First-principles data

An Ir_Sr center in cubic STO (Pm-3m) was studied in HSE06 hybrid DFT, where its distance from the Ir atom to its nearest neighbour, O (charge +2) equals 1.92 Å, its displacement of the Ir atom from the lattice site (charge +2) equals 1.06 Å, its distance from the Ir atom to its nearest neighbour, O (charge +1) equals 1.93 Å, its displacement of the Ir atom from the lattice site (charge +1) equals 1.06 Å, its distance from the Ir atom to its nearest neighbour, O (charge -1) equals 2.06 Å and its displacement of the Ir atom from the lattice site (charge -1) equals 1.64 Å.